Crystal  System  Theory  Wiberg bond index of the Ga–As bond to the leaving group  Charge of the central Ga in Knizia's intrinsic atomic orbital scheme [e]  IAO-derived partial atomic charge on the As being displaced [e]
first intermediate in the cleavage of the Ga–As bond of the GaAs cluster model Ga(OH)$_{2}$(H$_{2}$O)-AsH$_{2}$ by H$_{3}$PO$_{4}$ in aqueous solution  2 further explicit waters, etchant at 1 mol/L, a path on which the metal first binds the new group; at this point: with the bond whole and a new group other than water on the metal  ωB97M-V/SMD//B3LYP-D4  1.02  1.06  -0.07